Within HSE06, Cr on Zn's site in LiNbO3-type ZnGeO3 in R3c (remark: further charges may be stable) is found to have an E(2+/+) - E_VBM of 0.57 eV and an E_CBM - E(2+/+) of 3.11 eV.

Within HSE06, Al on Ti's site in TiGe2O6 in C2/c (remark: further charges may be stable) is found to have an E(+/-) - E_VBM of 1.30 eV and an E_CBM - E(+/-) of 3.82 eV.

A S monovacancy in tetragonal Cu2MoS4 in P-42m, #111 was studied in r2SCAN+rVV10 with HSE06 band edges, where its E(+/0) - E_VBM equals 0.45 eV and its E_CBM - E(+/0) equals 1.37 eV.

Si on P's site in In4AsP3 in Amm2 (site 2b at 0.5 0 0.37) was studied in r2SCAN+rVV10 with HSE06 band edges, where its E(0/-) - E_VBM equals 0.02 eV and its E_CBM - E(0/-) equals 1.08 eV.

Within HSE06, a Zn atom occupying a Li lattice site in monoclinic LiCuCO3 in P2_1/c, #14 is found to have an E(+/-) - E_VBM of 2.07 eV, an E_CBM - E(+/-) of 1.49 eV, an E(-/3-) - E_VBM of 2.62 eV and an E_CBM - E(-/3-) of 0.94 eV.

O vacancy in GaAlO3 in Pna21 (site 4a at 0.15 0.83 0.82) was studied in DD-RSH-CAM (remark: further charges may be stable), where its E(2+/+) - E_VBM equals 5.39 eV, its E_CBM - E(2+/+) equals 1.62 eV, its E(+/0) - E_VBM equals 5.52 eV and its E_CBM - E(+/0) equals 1.49 eV.

F vacancy in SrMgSbF in P4/nmm was studied in HSE06, where its E(+/0) - E_VBM equals 1.33 eV and its E_CBM - E(+/0) equals 0.35 eV.

An O monovacancy in triclinic LiNbAs2O7 in P1, #1 (site 1a at 0.96 0.01 0.64) was studied in HSE06 (remark: From another starting structure this defect rearranged the whole cell, so a lower form exists, its energies are upper limits, and its levels may be wrong), where its E(2+/0) - E_VBM equals 1.97 eV, its E_CBM - E(2+/0) equals 2.32 eV, its E(0/2-) - E_VBM equals 2.95 eV and its E_CBM - E(0/2-) equals 1.34 eV.

Within r2SCAN+rVV10 with HSE06 band edges, Sb on Cu's site in příbramite (CuSbSe2) in Pnma (remark: further charges may be stable) is found to have an E(2+/+) - E_VBM of 1.17 eV, an E_CBM - E(2+/+) of 0.04 eV, an E(+/0) - E_VBM of 1.20 eV and an E_CBM - E(+/0) of 0.01 eV.

Within DD-RSH-CAM, an Al atom occupying a Be lattice site in tetragonal ZnBeGe2N4 in I-4, #82 is found to have an E(+/0) - E_VBM of 4.32 eV and an E_CBM - E(+/0) of 0.04 eV.

A N atom occupying a S lattice site in 2H-WS2 in P6_3/mmc, #194 was studied in r2SCAN+rVV10 with HSE06 band edges, where its E(0/-) - E_VBM equals 0.29 eV and its E_CBM - E(0/-) equals 1.37 eV.

Within r2SCAN with HSE06 band edges, a Li monovacancy in orthorhombic Li2GeO3 in Cmc2_1, #36 (remark: further charges may be stable) is found to have an E(0/-) - E_VBM of 2.16 eV and an E_CBM - E(0/-) of 3.51 eV.